DFT results

Within DFT-HSE06, As on Si's site next to Ti on Si's site in 4H-SiC (space group P63mc) (4H polytype, charge 0, spin 1/2, on the hexagonal site of Si and the quasi-cubic site of Si, about Cs symmetry, nucleus: C with 2 Si at 1.86 Å, 1 As at 1.89 Å and 1 Ti at 2.13 Å, 2.13 Å from the atom with the most spin) is found to have a principal ¹³C hyperfine coupling constant of smallest magnitude of -13.1 MHz, a principal ¹³C hyperfine coupling constant of intermediate magnitude of -15.8 MHz, a principal ¹³C hyperfine coupling constant of largest magnitude of -15.9 MHz and a part of the ¹³C hyperfine constant a_iso due to core-electron spin polarization of 2.27 MHz.